## amorphous SiO2 with 4.1 OH per nm², (cyclopentadienyl)tris(dimethylamido)hafnium adsorbed on a full inhibitor layer of trimethoxy(propyl)silane (bound by Si(nPr)(OMe)3 + H* → SiC5H13O2* + CH4O; 2.8 per nm²), less one molecule per cell,, 1.45 nm² cell, gas at 10 Pa
transition-state theory on HSE06-D3(BJ)//r2SCAN+rVV10 results
remark: not checked against measurements; one patch of a glass that a learned potential made; the adsorbed precursor has a lower state, perhaps behind a barrier; the slab has a lower form; with estimated vibrations
log10 of the equilibrium fractional coverage by the intact molecule, ignoring reactions (250 °C): -6.9